Simulation summary

| compound | symmetry | method | bulk modulus [GPa] |
|---|---|---|---|
| Hf8O15F2 | P-1 | r²SCAN | 166 |
| HgSi2O4 | #216 | r²SCAN | 159 |
| Th2Ge2AsTe | P4/nmm | r²SCAN | 84 |
| Cu2BaO4 | #74 | r2SCAN+U | 63 |